Within PW6B95-D3(BJ)//ωB97X-D3(BJ), the reactant complex of the gas-phase abstraction Sc(Me-amd)Cp2 + H → Sc(CH3NC(CH2)NCH3)Cp2 + H2 (doublet; Me-amd: N,N'-dimethylacetamidinate) (remark: not checked against measurements) is found to have an enthalpy at 298 K relative to the separated reactants of 0.1 kJ/mol.
the product complex (PC) for the ligand exchange NbH2Cl3(g) + AlH3(g) → NbH3Cl2(g) + AlH2Cl(g) (singlet) was studied in r²SCAN-D4//ωB97X-D3(BJ) (remark: not checked against measurements), where its enthalpy at 298 K relative to the separated reactants equals -141.6 kJ/mol.